Calculated properties

Compound  Case  Theory  Remark  ΔE<sub>seg</sub> of the lowest-energy segregation site vs. the most stable bulk Rh site (negative = favourable) [eV]
oxygen at a Σ5 coincidence-site-lattice symmetric tilt boundary in fcc Rh, (310) plane and [001] tilt axis  solute coverage 1.09 atoms/nm²  PBEsol  the same calculation in r2SCAN missed its lab check  -1.53